First-principles data

Compound & Space group & System & Method & Result \\
\hline
Mo$_{8}$Ta & No. 139 & (100) biaxial strain, ε$_{∥}$ = +1.5%, ε$_{⊥}$ = 0 & SevenNet-0 (machine-learned potential) & strain energy 11.04 meV per atom; average in-plane normal stress (+ tensile, − compressive) 7.004 GPa \\
HgMg$_{5}$S$_{4}$Se$_{2}$ & No. 156 & biaxial ε$_{∥}$ = -4.5%, (11$\bar{2}$0) plane & GGA-PBEsol & effective mass of electrons 0.19 m_0 \\
C$_{5}$H$_{3}$Cl$_{2}$N & No. 42 & - & G0W0+BSE & binding energy E$_{b}$ of the lowest-energy direct exciton 1.962 eV; energy of the first bright exciton 4.903 eV; n$_{BSE}$(589 nm) 1.758 \\
AlAs$_{2}$GaIn$_{2}$P$_{2}$ & No. 1 & - & HSE06 hybrid DFT & E − E(P2 ordering) 5.651 meV per atom \\